When a Co atom (bonded to 3 C and N, and to 3 Cu of the surface) of intact adsorbed Co(CO)3(NO) on bare (111)-oriented copper surface (coverage 1.14 per nm²) is calculated with RPBE ΔSCF on r2SCAN+rVV10 geometries (remark: its lab check passed, but had no case like this; its calibration, in a metal, may not carry over; less sure for a transition metal in a compound), the core-level Co 2p3/2 binding energy (from the Fermi level, calibrated to one measured line) is 779.63 eV.